| Crystal | Space group | Theory | Hole mass (harmonic mean over directions) [m_e] | Energy of mixing from MgCdZn2S4 and MgCdZn2Te4 in the P-42m structure [meV/atom] |
|---|---|---|---|---|
| MgCdZn2TeS3 | Cm | LDA | 0.313 | 42.88 |